Calculated properties

Formula & System & Method & Remark & Result \\
\hline
P63mc 4H-SiC with 2.78% Bi occupancy of the C sublattice (1.3×10²¹ cm⁻³) & dopants: neutral and periodic, site: hexagonal, neighbors: 4 Si, lattice: undoped r2SCAN, site symmetry: 3m, SOC: off & TASK on r2SCAN geometries & not checked against measurements; another form is close in energy, and other methods may prefer it & magnetic moment per dopant 0.68 μB; magnetic moment on Bi 0.01 μB; magnetic moment on Bi's neighbors 0.08 μB \\
P63mc 4H-SiC with 6.25% In occupancy of the C sublattice (3.0×10²¹ cm⁻³) & dopants: neutral and periodic, site: hexagonal, neighbors: 4 Si, lattice: undoped r2SCAN, site symmetry: 3m, SOC: off & HSE06 on r2SCAN geometries & not checked against measurements; another form is close in energy, and other methods may prefer it & magnetic moment per dopant 0.56 μB; magnetic moment on In 0.10 μB; magnetic moment on In's neighbors 0.08 μB \\
P63mc 4H-SiC with 6.25% Ga occupancy of the C sublattice (3.0×10²¹ cm⁻³) & dopants: neutral and periodic, site: hexagonal, neighbors: 4 Si, lattice: undoped r2SCAN, site symmetry: 3m, SOC: off & r²SCAN & not checked against measurements; another form is close in energy, and other methods may prefer it & magnetic moment per dopant 0.34 μB; magnetic moment on Ga 0.10 μB; magnetic moment on Ga's neighbors 0.07 μB \\
InGaZnO4 (R3m) with Nb on 11.1% of the Ga sites (1.4×10²¹ cm⁻³) & crystal with Ga and Zn in separate layers, periodic array of neutral dopants, at the undoped r2SCAN lattice, site symmetry m, no spin-orbit coupling & r²SCAN & not checked against measurements; another form is close in energy, and other methods may prefer it & magnetic moment per dopant 1.01 μB; magnetic moment on Nb 0.76 μB; magnetic moment on Nb's neighbors 0.05 μB \\
3C polytype of SiC (F-43m) with indium substituting for 3.7% of the silicon at a dopant density of 1.8×10²¹ cm⁻³ & neutral dopants arranged periodically, fixed undoped r2SCAN cell, without spin-orbit interaction & r²SCAN & not checked against measurements; its carriers are neither clearly free nor bound & magnetic moment per dopant 0.85 μB; magnetic moment on In 0.07 μB; magnetic moment on In's neighbors 0.28 μB \\
SnO2 (P42/mnm) with Bi on 6.25% of the Sn sites (1.7×10²¹ cm⁻³) & periodic array of neutral dopants, at the undoped r2SCAN lattice, no spin-orbit coupling & LAK on r2SCAN geometries & not checked against measurements; its carriers are neither clearly free nor bound & magnetic moment per dopant 0.98 μB; magnetic moment on Bi 0.29 μB; magnetic moment on Bi's neighbors 0.61 μB \\
β-phase Ga$_2$O$_3$ (C2/m) at a doping level of 1.6×10²¹ cm⁻³ (Ta substituting for 4.17% of the Ga atoms) & neutral dopants periodically arranged on sites with 6-fold oxygen coordination, undoped lattice constants from r2SCAN, SOC omitted & LAK on r2SCAN geometries & not checked against measurements & magnetic moment per dopant 1.02 μB; magnetic moment on Ta 0.73 μB; magnetic moment on Ta's neighbors 0.01 μB \\
R3m InGaZnO$_4$ with 25% of the Ga atoms replaced by Ta (3.1×10²¹ cm⁻³) & layered Ga/Zn ordering, periodically repeated neutral impurities, r2SCAN lattice of the pure host crystal, spin-orbit coupling not included & r²SCAN & not checked against measurements; dopant states pin the Fermi level, so the carrier count is an estimate & magnetic moment per dopant 0.66 μB; magnetic moment on Ta 0.41 μB; magnetic moment on Ta's neighbors 0.00 μB \\